Computed values

PySCF (B3LYP, small basis) gives HF with trifluoroacetic acid, 215 °C, 20000 Pa (remark: the pressure is the additive's, beside 1,000 Pa of HF) a share of the nitride etch rate (ER) from the helper molecule of 0.99, an E(TS) on oxide with the co-reactant of 0.11 eV, a log₁₀ of the etch rate R_nitride in nm·min⁻¹ of -0.69 and a log (base 10) of the selectivity factor for nitride of 3.95.